First-principles data

crystal & case & method & shortest center-to-ligand Co-C distance [angstrom] & longest Co(center)–C(ligand) distance [angstrom] & R_Co–F [angstrom] & EtCp-Co-F angle [degrees] \\
\hline
gaseous Co(EtCp)F & name: (ethylcyclopentadienyl)fluorocobalt & ωB97X-D3(BJ) & 2.168 & 2.272 & 1.789 & 159 \\